monoclinic ordered Hg0.6Zn0.4Se0.2Te0.8 in Cm, monoclinic, (010)-oriented surface, slab thickness = 9.0 Å by PET-OMat-S+D3(BJ) (machine-learned potential) -> γ_surf 0.31 J/m²
hexagonal AuAg3 in P63/mmc, hexagonal, (0001)-oriented surface, slab thickness = 11.8 Å by DFT-LDA (remark: doubtful: it includes the strain energy of another functional's geometry) -> γ_surf 1.16 J/m²
RbKLa2Te4 in C2/m, (010) surface, 7.1 Å film by vdW-DF-cx (remark: doubtful: it includes the strain energy of another functional's geometry) -> γ_surf 0.64 J/m²
monoclinic AgAl5 in C2/m, monoclinic, (100)-oriented surface, slab thickness = 14.1 Å by EAM (force field) -> γ_surf 0.98 J/m²
orthorhombic PtNi5 in Cmmm, orthorhombic, (100)-oriented surface, slab thickness = 3.6 Å by MEAM (force field) -> γ_surf 1.93 J/m²
rhombohedral Sn2AsI in R-3m, rhombohedral, (11-20)-oriented surface, slab thickness = 8.5 Å by DFT-LDA -> γ_surf 0.44 J/m²
CoNi2Si6 in Immm, (100) surface, 3.8 Å film by MACE-MPA-0 (machine-learned potential) -> γ_surf 1.40 J/m²
rhombohedral Si3C in R3m, rhombohedral, (11-20)-oriented surface, slab thickness = 6.8 Å by DFT-LDA (remark: doubtful: it includes the strain energy of another functional's geometry) -> γ_surf 1.28 J/m²